Computed values

Task: estimate the r²SCAN result for CaYZn2Al2 (P-3m1).
Answer: plasma energy ħω_p 4.11 eV, r.m.s. Fermi speed 5.90 ×10⁵ m/s, λ × ρ0 17.9 ×10⁻¹⁶ Ω m², lowest Drude plasma frequency 4.10 eV, ωp,max 4.13 eV and resistivity–mean free path product along the best axis 17.0 ×10⁻¹⁶ Ω m²

Q: What does r²SCAN give for CaAg4Sn12 (Im-3, cubic)?
A: The plasma energy ħω_p is 3.03 eV, the r.m.s. Fermi speed is 4.81 ×10⁵ m/s and the λ × ρ0 is 28.1 ×10⁻¹⁶ Ω m².

Q: What does r²SCAN give for La2Pd6Si (Immm, orthorhombic)?
A: The mean atomic volume is 18.8 Å3/atom.

Task: estimate the r2SCAN+rVV10 result for CuInCrTe3 (P21/m, monoclinic).
Answer: N(EF) including spin-orbit coupling 0.31 per eV per atom

Q: What does r2SCAN+rVV10 give for KNaHfBr6 (P-31c, trigonal)?
A: The formation enthalpy is -1.73 eV/atom.

Task: estimate the r²SCAN result for CaNi3Ge2 (P63/mmc, hexagonal).
Answer: reflectivity at 450 nm 40 %, reflectivity at 550 nm 50 %, reflectivity at 633 nm 56 % and reflectivity at 650 nm 57 %

Task: estimate the r²SCAN result for Ti2TaIn (P4/mmm, tetragonal).
Answer: mean Ti Bader volume 12.6 Å^3, mean Ta Bader volume 23.4 Å^3 and mean In Bader volume 25.0 Å^3

Q: What does r²SCAN give for Sc2ZrC2 (R-3m)?
A: The CIE 1976 lightness is 66, the colour parameter a* is 0.00, the b* is -3 and the C*ab is 3.

Task: estimate the HSE06 result for C10H5ClO3 (P-1, triclinic).
Answer: theoretical min. direct gap 3.94 eV and theoretical Eg (with SOC) 3.85 eV

Q: What does r²SCAN give for V6GaAl2 (P-1, triclinic)?
A: The main component Vzz of the EFG tensor at Ga is -8.72 ×10²¹ V/m², the Ga-site field-gradient asymmetry parameter is 0.27, the magnitude of the Ga quadrupole coupling constant is 36.1 MHz, the max. NQR freq. (Ga) is 18.2 MHz, the main component Vzz of the EFG tensor at Al is -1.76 ×10²¹ V/m² and the Al-site field-gradient asymmetry parameter is 0.17.

Task: estimate the r²SCAN result for ScNi2Al3 (P6/mmm) (remark: metallic, and in good metals electrons carry most of the heat).
Answer: ratio of bulk modulus to shear modulus 1.57, longitudinal sound velocity vL 7.26 km/s, transverse wave speed cT 4.26 km/s, average elastic wave velocity vm 4.72 km/s, θD 573 K and glass limit of κ_lat 1.5 W/(m·K)

Task: estimate the r²SCAN result for EuTa2O6 (Pnma, orthorhombic).
Answer: E_hull 0.0 meV per atom, cohesive energy Ec 7.19 eV/atom, density ρ 8.67 g/cm^3 and formation energy with SOC -3.282 eV/atom